Computed values

r2SCAN+rVV10 predicts that the (001) surface of C12H12CdN12 [P-1] (ending in N over C (out of CH) and C, from the bulk band edges) has an EA of 2.83 eV. r2SCAN predicts that B3S10Tl3 (011) [#2] (top layer Tl, then Tl and TlS2, from the bulk band edges) has an EA of 2.97 eV. HSE06 gives the (10-1) surface of Sc2(SeO3)(SeO4)(TeO3) [P21/c] (ending in half a plane of O over O, O, half a plane of O, 2 O, SeTe, O, Sc2O2, Se2O2, Sc2O2, O, SeTe, 2 O and 2 O, from the bulk band edges) an EA of 3.07 eV. HSE06 predicts that the (001) surface of YMgScSe4 (yttrium magnesium scandium selenide) [#74] (top layer a half layer of Mg, then 2 Se, from the bulk band edges) has an EA of 3.67 eV. r2SCAN+rVV10 predicts that ordered Hg0.25Cd0.75Te (110) [#121] (top layer Cd2Te2, then HgCdTe2, from the bulk band edges) has an EA of 4.62 eV. HSE06 predicts that the (110) surface of zinc tin antimonide (ZnSnSb2) [#122] (top layer Sb, then ZnSn, from the bulk band edges) has an EA of 4.20 eV. HSE06 predicts that the (001) surface of CsTmZnTe3 (cesium thulium zinc telluride) [#63] (top layer a half layer of CsZnTe, then Te, from the bulk band edges) (remark: 4f levels left out) has an EA of 2.58 eV. r2SCAN+rVV10 gives the (010) surface of Tl4S3 (thallium sulfide) [#14] (top layer a half layer of Tl, then S, from the bulk band edges) an EA of 3.61 eV. HSE06 predicts that ordered W0.25Mo0.75SeS (0001) [#156] (top layer S, then Mo, S and Se, from the bulk band edges) has an EA of 4.60 eV. r2SCAN predicts that the (123) surface of Ba6Mg7F26 (barium magnesium fluoride) [#71] (top layer F, then 2 F, F, 2 F, MgF5, Mg and Ba3Mg2F2, from the bulk band edges) has an EA of 0.42 eV. HSE06 predicts that ordered Sr0.5Ca0.5TiO3 (100) [#26] (top layer O, then Ti, from the bulk band edges) has an EA of 3.53 eV. HSE06 predicts that F10Se2Sr (100) [#15] (top layer F, then F and Se, from the bulk band edges) has an EA of 2.66 eV.